[r²SCAN+rVV10] a free-standing (010) film of 5 cation layers cut from monoclinic (P21/c) ZrO2, bare (remark: not checked against measurements): vertical distance from cation layer 1 to cation layer 2, counted from the surface and averaged over the upper and lower faces = 2.404 Å, vertical distance from cation layer 2 to cation layer 3, counted from the surface and averaged over the upper and lower faces = 2.641 Å